Calculated properties

Within r²SCAN, monoclinic Cd$_{3}$Sn$_{3}$Se$_{4}$Te$_{2}$ [C2/m, monoclinic] is found to have a mean bond length between the Cd site and its 6 nearest neighbours of 2.993 Å. Within PBEsol, CdSnSTe [P21/m] is found to have a mean bond length between the Cd site and its 6 nearest neighbours of 2.863 Å.